Simulation summary

1. α-TiO in C2/m, (010) surface, 8.3 Å film: GGA-PBEsol surface energy 1.4 J/m2